Calculated properties

Task: estimate the r2SCAN0 result for Zn4Al3GaP4O4 (P1) (remark: doubtful: it includes the strain energy of another functional's geometry).
Answer: ΔH_mix relative to ZnGaPO (Pca21) and ZnAlPO (Pca21) 0.235 meV per atom